{"formula": "two-atom system of uncharged Fe and Ir in free space", "case": "lowest-energy state found, with respect to the isolated atoms", "xc": "scalar-relativistic LDA", "remark": "not checked against measurements", "interaction energy ΔE_int at 0.3 Å [eV]": 10897.1, "interaction energy ΔE_int at 0.35 Å [eV]": 7203.4, "interaction energy ΔE_int at 0.4 Å [eV]": 4868.9, "interaction energy ΔE_int at 0.45 Å [eV]": 3400.1, "interaction energy ΔE_int at 0.5 Å [eV]": 2440.6, "interaction energy ΔE_int at 0.6 Å [eV]": 1312.4}
{"formula": "trisilylamine adsorbed on fluorinated β-Ga2O3(010), with 2.9 terminal F and 8.7 bridging F per nm²", "case": "adsorbed as the whole molecule, 0.73 per square nanometre", "xc": "r2SCAN+rVV10", "remark": "the surface is metastable, as it has a lower form; at best metastable, as a reacted form is lower in r2SCAN+rVV10", "deformation energy of the surface [eV]": 0.29, "molecular deformation energy on adsorption [eV]": 0.20, "adsorbate-slab interaction energy, excluding deformation energies [eV]": -1.80, "E_ads,nl (nonlocal dispersion part of the adsorption energy) [eV]": -0.44}